DFT results

PBEsol+D3(BJ) run on Al3 As4 Ga5 P4 in R3m, No. 160 (remark: doubtful) finished: electron effective mass m* = 0.12 m_0
PET-MAD-S 1.6 (machine-learned potential) run on Ta1 W1 in P2/m, No. 10, +1% uniaxial strain along [100] finished: average volume per atom = 17.0 Å³/atom
DFT-PBEsol run on orthorhombic CaCl₂ in Pnnm, No. 58, +2% biaxial strain in the (100) plane, other dimensions held finished: mean NN distance = 2.747 Å, smallest first-neighbour distance of chlorine = 2.747 Å, distance from Cl to its farthest first-shell neighbor = 2.760 Å
MACE-MPA-0+D3(BJ) (machine-learned potential) run on O4 Si1 Ti1 in Ima2, No. 46, at 3 GPa finished: average volume per atom = 16.8 Å³/atom
PBE+D3(BJ) run on Ga6 S5 Se1 in Cm, No. 8, +2% biaxial strain in the (100) plane finished: average volume per atom = 22.8 Å³/atom
DFT-r2SCAN run on Ba1 O6 Sr1 Zr2 in Amm2, No. 38 (remark: doubtful: it includes the strain energy of another functional's geometry) finished: E_form = -3.58 eV/atom
MACE-MPA-0 (machine-learned potential) run on Ni7 Pd1 Si8 in Cm, No. 8, -3% biaxial strain in the (001) plane finished: average volume per atom = 12.1 Å³/atom
DFT-r2SCAN run on R-Nb2O5 in C2/m (remark: doubtful: it includes the strain energy of another functional's geometry) finished: E_form = -2.93 eV/atom; vs observed: Nb2O5 (phase not stated): formation enthalpy -1940 kJ/mol (298 K)